Calculated properties

bare NiSi(010) slab cut from the Pnma cell with b as its shortest edge, reaction Hf(NMe2)4 → C8H23HfN4* + H* (by C-H scission; Hf(NMe2)4 = tetrakis(dimethylamido)hafnium) at a full inhibitor layer of aniline (bound by aniline → C6H6N* + H*; 2.7 per nm²), 1.13 nm² cell
functional: rev-vdW-DF2//r²SCAN+rVV10
remark: not checked against measurements; the slab has a lower form
ΔE‡ relative to the separated reactants: 0.60 eV
ΔE‡ (from the adsorbed state): 1.53 eV
ΔE_TS, inhibited minus uninhibited surface, each at its best site: 2.32 eV
reaction energy with the products still adsorbed, referenced to the separated reactants: -0.60 eV

non-crystalline SiO2 with 4.1 surface OH groups per square nanometer, reaction O-H* + MoCl5 → O-MoCl4* + HCl at a full inhibitor layer of (dimethylamino)dimethyl(octyl)silane (bound by SiMe2(nOct)(NMe2) + H* → SiC10H23* + C2H7N; 2.8 per nm²), less one molecule per cell,, 1.45 nm² cell
functional: r²SCAN+rVV10
remark: one patch of a glass that a learned potential made; the reference layer relaxed to a lower form; the slab has a lower form
H–Cl distance between the reacting atoms in the transition state: 1.57 angstrom
Mo–O distance between the reacting atoms in the transition state: 1.91 angstrom
d(O–H)_TS, shortest of 3 reacting pairs: 0.98 angstrom
longest of 3 reacting O–H distances in the TS geometry: 1.81 angstrom
Mo–Cl distance between the reacting atoms in the transition state: 2.63 angstrom

O-precovered Mo(110) (θ = 0.5 ML, threefold hollows, 2×1 structure), reaction RuCp2 → C10H9Ru* + H* (by C-H scission, with the H going to the surface's O; RuCp2 = bis(cyclopentadienyl)ruthenium), 1.12 nm² cell
functional: r²SCAN+rVV10
H–O separation at the saddle point for the bond that forms: 1.64 angstrom
d_TS(C–H) of the bond cleaved in the reaction: 1.66 angstrom
lower bound on the magnitude of the imaginary vibrational frequency at the transition state: 458 cm-1

amorphous Si3N4 with 4.3 NH2 and 4.3 NH per nm², reaction Mo(CO)6 → Mo(CO)5* + CO at a full inhibitor layer of octylphosphonic acid (bound by OctPO3H2 + NH2* → PC8H18O3* + NH3; 4.3 per nm²), less one molecule per cell,, 1.16 nm² cell
functional: HSE06-D3(BJ)//r²SCAN+rVV10
remark: not checked against measurements; a structure isn't fully relaxed; from a constrained structure, not a true saddle; its edge-sharing tetrahedra may be unusually reactive; one patch of a glass that a learned potential made; the reference layer relaxed to a lower form; the slab has a lower form
ΔE‡ relative to the separated reactants: 5.67 eV
ΔE‡ (from the adsorbed state): 6.20 eV
ΔE_TS, inhibited minus uninhibited surface, each at its best site: 5.18 eV